{"compound": "SiC", "space_group": "#186", "system": "N_i at the Si-terminated core of the 90° Shockley partial of a basal-plane dislocation, 4H polytype, Burgers vector 1/3⟨1-100⟩, line along ⟨11-20⟩, glide plane (0001), core structure: glide set, with the double-period reconstruction, one defect per 12.3 Å of line", "method": "HSE06 on r2SCAN geometries", "remark": "the same calculation in r2SCAN missed its lab check in Si", "binding energy to the dislocation (positive = attractive) at a Fermi level 0.6 eV above the VBM [eV]": 3.84, "binding energy to the dislocation (positive = attractive) at a Fermi level 2.91 eV above the VBM [eV]": 2.96}
{"compound": "α-cristobalite SiO2(101) with 4.9 single silanols per nm²", "system": "O atom (in CHMnO2; bonded to C and Mn) of the adsorbed product of the step O-Mn(EtCp)* + HCOOH → O-Mn(O2CH)* + EtCpH (earlier: Mn(EtCp)2 binds at O-H and loses EtCp as EtCpH), coverage 0.61 per nm²", "method": "r2SCAN on r2SCAN+rVV10 geometries", "remark": "the product may have lower forms", "ground-state partial charge on O from Bader analysis [e]": -1.28, "Bader charge on O in the core-hole state, including the charge of the hole [e]": -0.73, "Bader electron gain ΔN of the adsorbate in response to core ionization (overestimates the transferred charge)": 0.17}
{"compound": "monoclinic ZrO2", "space_group": "P21/c", "system": "S on O's site, charge +2, at a 3-fold site of O, C1 symmetry", "method": "PBEsol at r2SCAN's lattice", "sulfur–oxygen bond distance in the defect center [Å]": 1.712}
{"compound": "O vacancy with added NH near the interface of amorphous HfO2 on amorphous InGaZn4O7", "system": "0.6 Å from interface 1 on the amorphous InGaZn4O7 side", "method": "HISS", "remark": "one site in one model; shallow levels aren't counted; the passivant doesn't stay bonded at the defect; includes a wider rearrangement of the stack; a more oxidized form may be more stable; its depth differs with its charge", "stable defect charge at E_F − E_V = 0, with E_V that of a-InGaZn4O7 [e]": 6}
{"compound": "normal Si-Si linkage near the interface of Si-lattice-matched strained Si0.75Ge0.25(001) with SiO2", "system": "1.5 Å into the Si0.75Ge0.25 from interface 1, total charge +1, reaction: Si-H-Si → Si-Si + H on a nearby anion", "method": "r²SCAN", "remark": "one path at one site in one model; not checked against measurements", "E_TS − E_IS [eV]": 1.87, "reverse energy barrier [eV]": 1.52, "ΔE = E_final − E_initial [eV]": 0.35}
{"compound": "otherwise clean Ge(001)-2×1", "system": "reaction H* + H* → H2(g) (recombinative desorption) at facing atoms of two dimer rows (Ge-H and Sn-H), 2.56 nm² cell", "method": "transition-state theory on r2SCAN+rVV10", "remark": "this method missed its lab check on barriers", "log10[k(300 °C)/s⁻¹]": 0.9, "log10[k(400 °C)/s⁻¹]": 2.8, "log10[k(500 °C)/s⁻¹]": 4.2}
{"compound": "ZnF2(110) surface", "system": "ligand transfer F* + SnCl4 → Cl* + SnFCl3, which hands Cl to a top Zn atom (originally bonded to 5 F), surface unit cell of 1.65 nm²", "method": "r2SCAN+rVV10", "remark": "not checked against measurements; the product has a lower form", "reaction energy from the separated reactants to the separated products [eV]": 0.60, "energy change on desorption of the gaseous product [eV]": 2.51}
{"compound": "an O vacancy near the interface of amorphous SiO2 on β-Ga2O3(-201)", "system": "2.9 Å into the β-Ga2O3 from interface 1, at a site bonded to 4 Ga", "method": "HSE", "remark": "one site in one model; this method missed its lab check", "effective Hubbard correlation energy U of the defect at charge 0 [eV]": 1.73}
{"compound": "beta-Si3N4", "system": "Al_Si-Ti_Si complex, charge 0, spin 1/2, about C1 symmetry, nucleus: Al with 4 N at 1.81 to 1.90 Å, part of the defect, 1.9 Å from the atom with the most spin", "method": "HSE", "remark": "the isotropic part lacks core polarization", "isotropic hyperfine parameter a for ²⁷Al [MHz]": -19.4, "²⁷Al anisotropic hyperfine constant b (A∥ = a + 2b) [MHz]": 0.45}
{"compound": "Re_6 on bare wz-ZnO(10-10)", "system": "most stable horizontal arrangement", "method": "r2SCAN+rVV10", "shortest Re-Re bond length in the cluster [Å]": 2.23, "shortest bond length to surface O [Å]": 1.95, "Bader net charge on the supported cluster (positive = electron-deficient) [e]": 1.34, "Σm_Hirshfeld over the cluster atoms (spin only) [μ_B]": 1.4, "E_adh, frozen free-cluster reference (positive = bound) [eV]": 10.26}
{"compound": "(CH3)3CNH2* → CH3C(CH2)(CH3)NH2* + H* on Ir(111) with 1.9 hfac ligands per nm² preadsorbed", "system": "1.61 nm² cell, hfac: hexafluoroacetylacetonate", "method": "r2SCAN+rVV10//rev-vdW-DF2", "remark": "the same calculation in rev-vdW-DF2 missed its lab check on clean surfaces' barriers; any barrier to entering the layer is left out", "transition-state energy relative to the gas-phase reactant [eV]": -1.84}
{"compound": "Al2SbAs", "space_group": "#115", "system": "O_Sb defect, ordered phase of the alloy", "method": "HSE", "shortest O–Al separation, defect charge +1 [Å]": 1.73, "O off-site displacement, q = +1 [Å]": 1.00, "shortest O–Al separation, defect charge -1 [Å]": 1.73, "O off-site displacement, q = -1 [Å]": 1.23}
{"compound": "additional Br atom in a-Ta2N", "system": "in one cell, at the highest saddle of the easiest endless path, with nearby atoms Ta 2.47, Ta 2.51, Ta 2.52, Ta 2.56, Ta 2.58, Ta 2.76 Å away, without zero-point energy", "method": "r²SCAN", "remark": "not checked against measurements; for H in metallic glasses such barriers are mostly above the measured ones; a learned potential made the glass", "permeation activation energy E_P per atom with respect to Br2 gas [eV]": 4.50}
{"compound": "a 6-layer stack of BN in Ab Ca Ab Ca Ab Bc stacking", "system": "sites lettered from the bottom, anions in capitals", "method": "HSE06 on r2SCAN+rVV10 geometries", "remark": "not checked against measurements", "layer 6 character of the valence-band maximum (bottom layer = 1) [%]": 0.00, "CBM at M vs. vacuum (top surface) [eV]": -0.840, "layer 1 character of the conduction-band minimum (bottom layer = 1) [%]": 0.00, "layer 2 character of the conduction-band minimum (bottom layer = 1) [%]": 1, "layer 3 character of the conduction-band minimum (bottom layer = 1) [%]": 9, "layer 4 character of the conduction-band minimum (bottom layer = 1) [%]": 22}
{"compound": "bare tetragonal SrTiO3(001), SrO-ended", "system": "ordered monolayer of the thiol C12H26S (R-SH → RS* + H*, R = dodecyl, H* on a surface anion)", "method": "optB88-vdW on rev-vdW-DF2 geometries", "remark": "not checked against measurements; a small difference, which magnifies errors; at one density or more, protons moved, so the layer isn't quite the equation's product", "ΔE_rxn per additional molecule for a coverage change from 3.30 to 4.95 nm⁻² (exothermic if negative) [eV]": -2.3}
{"compound": "rearranged form of bare monoclinic HfO2(001), then modified (O replaced by 2 Cl: 5.7 per nm²)", "system": "recoil ejection of HfCl2 from the surface, kick along the outward normal to the group HfCl2 as a whole, which has 1 Hf-O and 2 Hf-Cl bonds to the surface and whose Hf lies 1.98 Å below the highest atom, 1.06 nm² cell at 0 K, one trajectory after a recoil of 3.963 eV, the departing fragment being the kicked atoms with any ligands that hung on them, less any that have broken away", "method": "r2SCAN molecular dynamics", "remark": "may be off, as the trajectory didn't conserve energy well", "normal kinetic energy of the departing fragment at 32.04 fs [eV]": 2.64, "normal kinetic energy of the departing fragment at 77.04 fs [eV]": 0.79, "normal kinetic energy of the departing fragment at 155.04 fs [eV]": 0.40, "normal kinetic energy of the departing fragment at 248.04 fs [eV]": 0.34, "normal kinetic energy of the departing fragment at 353.03 fs [eV]": 0.24, "normal kinetic energy of the departing fragment at 485.03 fs [eV]": 0.19}
{"compound": "a-In–Ga–Zn–O with cation ratio In:Ga:Zn = 2:1:2", "system": "O atom (bonded to 1 In, 1 Ga and 1 Zn; 3.83 Å from the defect) at an O vacancy holding one H (charge +1; as H on metal; the missing O was bonded to 1 In and 3 Zn; nearest metals Zn at 1.9 Å, Zn at 2.3 Å, Zn at 2.5 Å, In at 2.8 Å and Zn at 3.8 Å)", "method": "r²SCAN", "remark": "not checked against measurements; a learned potential made the glass; without the cell's charged background, about 0.2 eV higher per unit of positive charge; with the core hole its sign may differ", "O 1s XPS binding energy shift (initial-state approximation) referenced to the mean of all O sites in the defect-free film [eV]": -0.57, "initial-state contribution to the O 1s binding energy shift, referenced to the same atom with no defect present [eV]": -0.03}
{"compound": "abstraction AlH(CH3)2(g) + Br(g) → AlH(CH2)(CH3)(g) + HBr(g)", "method": "transition-state theory with Eckart tunneling on CCSD(T)//ωB97X-D3(BJ)", "remark": "this method's rates of abstraction were about tenfold off measurements; the pair may be trapped as a complex; its basis overbinds saddles with such heavy atoms, so the barrier is probably too low", "log10 k at 100 °C (high-pressure limit, k in cm³ molecule⁻¹ s⁻¹)": -15.5, "log10 k at 200 °C (high-pressure limit, k in cm³ molecule⁻¹ s⁻¹)": -14.5, "log10 k at 300 °C (high-pressure limit, k in cm³ molecule⁻¹ s⁻¹)": -13.8, "log10 k at 400 °C (high-pressure limit, k in cm³ molecule⁻¹ s⁻¹)": -13.2}
{"compound": "antipolar Pbca-ZrO2 with 9.38% of the host cations replaced by gallium and 9.38% by vanadium", "system": "zero external stress, random alloy modelled by one Zr26Ga3V3O64 SQS", "method": "LDA", "remark": "not checked against measurements", "calculated E_gap (counting any defect levels) [eV]": 1.9}
{"compound": "short-circuited Mo(110)/Hf0.5Zr0.5O2(001)/Mo(110) capacitor with a polar Pca2_1 film", "system": "8 cation planes thick, ordered alloy, bcc Mo strained to fit the film, abrupt single-domain model, polarization counted from cubic fluorite, with Hf in place of all the outermost cations at its top interface, at the bottom electrode", "method": "LDA on r2SCAN+rVV10 geometries", "remark": "the same calculation in r2SCAN+rVV10 missed its lab check; includes any change in the interface's bonding", "change in electron barrier height on polarisation reversal (pointing away from the electrode minus towards it) [eV]": -0.06}
{"compound": "RhSi", "space_group": "Pnma", "system": "Re on Rh's site", "method": "RPBE on r2SCAN geometries", "remark": "not checked against measurements", "solution energy of Re relative to bulk Re and bulk Rh [eV]": 1.58}
{"compound": "ZnGaInO4", "space_group": "P2/m, no. 10", "system": "substitutional technetium impurity at the gallium site, Ga and Zn ordered in rows, charge 0, spin 2, about Cs symmetry", "method": "HSE", "total spin population on the Ga atoms [electrons]": 0.03, "total spin population on the In atoms [electrons]": 0.01, "total spin population on the O atoms [electrons]": 0.68, "total spin population on the Tc atoms [electrons]": 3.22, "total spin population on the Zn atoms [electrons]": 0.05}
{"compound": "parallel bilayer of MgCl2 on ZrS2 with its upper layer shifted 1/6 of the cell's long diagonal from AbC CaB stacking", "system": "in-plane positions lettered from the bottom up, anions as capitals, layers strained to match, AbC AbC corresponds to 1/3", "method": "r2SCAN+rVV10", "remark": "not checked against measurements", "energy difference ΔE from the AbC AbC configuration [meV per unit cell]": 36.16, "interlayer spacing d (between the facing atomic planes) [Å]": 3.421, "potential step (top vacuum minus bottom vacuum) [mV]": 93.5}
{"compound": "non-crystalline In-Zn oxide of metal composition In:Zn = 1:2", "system": "Zn atom (bonded to 4 O; 3.39 Å from the defect) at an O vacancy with one H 2.5 Å away (charge -1; as H on metal; the missing O was bonded to 1 In and 3 Zn; the metals nearest to the vacant site are In at 1.6 Å, Zn at 1.8 Å, Zn at 1.8 Å, Zn at 2.1 Å and In at 3.4 Å)", "method": "r²SCAN", "remark": "not checked against measurements; a learned potential made the glass; it may ionize in a larger cell; metals trap two of the electrons, and in HSE06 such forms are almost never as stable as charge +1; without the cell's charged background, about 0.2 eV higher per unit of positive charge; with the core hole its sign may differ", "Zn 1s XPS binding energy shift (initial-state approximation) referenced to the mean of all Zn sites in the defect-free film [eV]": 0.08, "initial-state contribution to the Zn 1s binding energy shift, referenced to the same atom with no defect present [eV]": -0.07}